Task: estimate the r²SCAN result for LaPtCuGa5 (space group Imm2).
Answer: unscreened Drude plasma energy 4.53 eV, minimum unscreened plasma energy over polarizations 4.02 eV, ħω of the lowest plasmon 13.96 eV, −ε1/ε2 at 633 nm 0.12, αs (opaque sample) 36 % and visible light transmittance of a 10 nm film 17 %

Task: estimate the r²SCAN result for La₂RhIrSn₄ (space group Amm2, No. 38).
Answer: Vzz(Rh) -1.51 ×10²¹ V/m² and (Vxx − Vyy)/Vzz at the Rh site 0.31

Task: estimate the r2SCAN+rVV10 result for Y₆SnSi₂Te₃ (space group C2/m, No. 12).
Answer: ⟨ε2^inter⟩ (800–2500 nm) 13

Task: estimate the r²SCAN result for La2NiIr4Si3 (space group P-4m2).
Answer: shear modulus of elasticity 64.9 GPa, Young's modulus of elasticity 173 GPa, Poisson ratio (ν) 0.34, mass per unit volume 11.3 g/cm3, bulk modulus −V(∂P/∂V) 176 GPa and universal elastic anisotropy (AU) 0.07

Q: What does r²SCAN give for Bi₂OSe₂ (space group Ibam, No. 72)?
A: The mean atoms-in-molecules (AIM) basin volume for Bi is 22.6 Å3, the mean atoms-in-molecules (AIM) basin volume for O is 13.0 Å3 and the mean atoms-in-molecules (AIM) basin volume for Se is 31.5 Å3.

Task: estimate the r2SCAN+rVV10 result for K₂TiPo₃ (space group C2/c, No. 15).
Answer: mean atoms-in-molecules (AIM) basin volume for K 23.8 Å3, mean atoms-in-molecules (AIM) basin volume for Ti 12.9 Å3 and mean atoms-in-molecules (AIM) basin volume for Po 55.9 Å3

Q: What does r²SCAN give for CoRuRh2 (space group P4/mmm) (remark: metallic, and in good metals electrons carry most of the heat)?
A: The B/G is 1.70, the longitudinal sound velocity vL is 6.29 km s⁻¹, the shear wave velocity is 3.61 km s⁻¹, the mean acoustic wave velocity is 4.01 km s⁻¹, the Debye temp. is 506 K and the minimum lattice thermal conductivity is 1.4 W/mK.

Q: What does r²SCAN give for AgCrHfS₄ (space group Imma, No. 74)?
A: The maximum local spin magnetic moment μ_spin within a sphere is 2.79 μ_B and the total energy of the lowest non-AM ordering minus that of the lowest AM ordering is -33 meV per magnetic atom.